First-principles data

NaCdSbS3 (#15), (110) facet, slab thickness = 8.5 Å by DFT-LDA → electron affinity 4.35 eV
MgNiO3 (Pnma), (001) surface, 4.9 Å film by DFT-LDA → electron affinity 6.02 eV
HgZnSeTe (Pmn21), (100) surface, 8.5 Å film by GGA-PBEsol → electron affinity 4.12 eV
KAsSeO6 (#149), (11-20) facet, slab thickness = 9.7 Å by HSE06 hybrid DFT → electron affinity 4.16 eV
BaAu2GeTe4 (I222), (010) surface, 15.9 Å film by optPBE-vdW → electron affinity 4.84 eV
GaAlP2 (#10), (001) facet, slab thickness = 6.5 Å by DFT-LDA → electron affinity 3.44 eV
AgBSe2, ultrathin sheet by GGA-PBEsol → electron affinity 4.22 eV
In5P4Sb (#44), (100) facet, slab thickness = 8.5 Å by r2SCAN meta-GGA → electron affinity 3.81 eV
BaGaSbF (P4/nmm), (101) surface, 8.3 Å film by TM → electron affinity 3.41 eV
Cd2Hg2STe3 (Cm), (010) surface, 11.2 Å film by GGA-PBEsol → electron affinity 4.49 eV
cubic Cs2NaAlF6 (#225), (110) facet, slab thickness = 12.1 Å by r2SCAN meta-GGA → electron affinity 1.17 eV
Pb2ZnO2Cl2 (#12), ultrathin sheet, 2-layer stack by TASK → electron affinity 1.55 eV
Hf2PtSe3Te3 (Cm), sheet, 1 layer by r²SCAN+D3(BJ) (remark: doubtful: the cells may differ in a second way, such as a distortion that only some of them made, so their differences needn't come from the stated change) → electron affinity 4.47 eV
NaPbIrH6 (#216), (110) facet, slab thickness = 10.4 Å by GGA-PBEsol → electron affinity 2.77 eV
Ag2In2GeO6 (C2/m), (110) surface, 9.4 Å film by HSE06 hybrid DFT → electron affinity 3.68 eV
ScAgF4 (#14), (010) facet, slab thickness = 10.3 Å by r2SCAN meta-GGA → electron affinity 3.95 eV